Calculated properties

Q: What does DFT-r2SCAN give for the (111) surface of InCr2Se4 (space group Fd-3m) (ending in half a plane of Cr over In)?
A: The atom-projected moment m of the Cr atoms closest to the surface is 3.50 μ_B.

Q: What does DFT-r2SCAN give for the (11-1) surface plane of Sr₃CuIrO₆ (space group No. 15) (terminated by Sr over Sr and 2 O)?
A: The atom-projected moment m of the Cu atoms closest to the surface is 0.58 μ_B and the atom-projected moment m of the Ir atoms closest to the surface is 0.46 μ_B.